First-principles data

compound & symmetry & case & method & remark & result & measured \\
\hline
TiO2 & P3221 & -0.8% biaxial strain in the (0001) plane & Buckingham (force field) & without LO-TO splitting & ω_max(Γ) 927 cm^-1 & unstrained TiO2 (rutile, P42/mnm): highest zone-centre phonon 826 cm⁻¹ (single crystal, B2g mode) \\
In2Cd3GeO8 & Cm & - & PW91 & doubtful & hole effective mass m_h* harmonically averaged over directions 5.438 m0 & - \\
ZrSi2O6 & C222 & +1.5% shear strain between [001] and [100] & rigid-ion Morse (force field) & - & E(ε) − E(0) 0.085 meV atom⁻¹; stress in shear 0.108 GPa & - \\
orthorhombic perovskite lanthanum chromite & - & spins alternating (010) planes & DFT (PBE) & - & maximum spin magnetic moment on a single atom 2.286 Bohr magnetons; ΔE vs. ferromagnetic start -37.87 meV per Cr atom & LaCrO3 (perovskite, Pnma): ordered moment 2.8 μB (for Cr) \\
K2PtBr4 (potassium tetrabromoplatinate(II)) & P4/mmm & +0.8% biaxial strain in the (001) plane & PET-OMat-S (machine-learned potential) & - & average volume per atom 37 A^3/atom & - \\
IrCo2 & I4/mmm & at 5 GPa & PW91 & - & average volume per atom 12 A^3/atom & - \\
ordered ScTa0.5Nb0.5Se3 & R3 & at 1 GPa & DFT (PBE) & - & electronic DOS in a window of about ±0.2 eV centered on the Fermi energy 0.495 states/eV per atom & - \\
GaYN2 & P3m1 & - & PET-OMAD-S (machine-learned potential) & - & bulk elastic modulus 131 GPa & - \\